Simulation summary

complex of one oxygen vacancy and 2 hydrogen atoms near the a-SiO₂/a-InGaZnO₄ interface, 1.6 Å deep in a-SiO₂, measured from interface 1 by r2SCAN (remark: one site in one model; shallow levels aren't counted; the passivant doesn't stay bonded at the defect; includes a wider rearrangement of the stack; its depth differs with its charge) → stable charge state at the a-InGaZnO₄ VBM 4 e, stable defect charge for the Fermi level at the bottom of the conduction band of amorphous InGaZnO₄ 2 e